Computed values

formula  system  theory  remark  common logarithm of the rate in s⁻¹ per empty site for crossing the barrier from the gas at 1 Torr and 25 °C  common logarithm of the rate in s⁻¹ per empty site for crossing the barrier from the gas at 1 Torr and 250 °C  common logarithm of the rate in s⁻¹ per empty site for crossing the barrier from the gas at 1 Torr and 600 °C
amorphous SiO₂ surface with 1.4 free OH/nm²  etch step (*O)SiF3 + HCl(g) → *OH + SiClF3(g) (HCl breaking the last Si-O back bond; once the site has reacted with 2 HF), at the Si that starts bonded to F at 1.56, F at 1.57, F at 1.58 and O at 1.59 Å, whose 1.59 Å bond breaks, 1.45 nm² cell  transition-state theory on RPBE//r2SCAN+rVV10  r2SCAN+rVV10 missed its lab check on barriers; one patch of a glass that a learned potential made; one site of one small amorphous model; the surface is metastable, as it has a lower form  -25.8  -14.0  -7.5